DFT results

CH3CH2CH2 adsorbate on Mo(110) / RPBE//rev-vdW-DF2 (remark: the same calculation in rev-vdW-DF2 missed its lab check) / E_f (vs. CH4(g), H2(g)): 2.10 eV
CH2ICH adsorbate on Ru(0001) / rev-vdW-DF2 (remark: this method missed its lab check; some starts fell apart, so it may be short-lived) / ΔE_form with CH4, HI and H2 gases as the energy reference: 0.68 eV
one F atom replacing one O atom in a-InGaZnO4 at a reduced density of 4.75 g/cm³, at an O site originally bonded to Ga at 1.84 Å, Ga at 2.02 Å, In at 2.25 Å, Zn at 2.35 Å, Fermi level at the conduction band minimum, against ½F2 and ½O2 / HISS (remark: a learned potential made the glass; not checked against measurements; one site in one model) / formation energy at charge +1: -0.36 eV